Ni substituting for Fe (next to 8 Co and 6 Fe) in Fe6Co5Pt in P-3m1 (1 in 18) was studied in PBEsol, where its density of states within about 0.4 eV of the Fermi level equals 0.904 states/eV per atom, its spin polarisation near the Fermi level equals -64.29 %, its net spin moment of the cell equals 75.47 μB and its largest spin moment on one atom equals 2.806 μB.